According to PBE0-D3(BJ)//ωB97X-D3(BJ), the prereaction complex for gas-phase formation of AlCl₃ and CH₄ from Al(CH₃)Cl₂ and HCl by protonolysis (spin singlet) (remark: not checked against measurements) has an enthalpy relative to the separated reactants at 298 K of -31.4 kJ/mol.